Computed values

r²SCAN run on LiAlF4 (#66) finished: mean atomic volume = 11.9 Å³/atom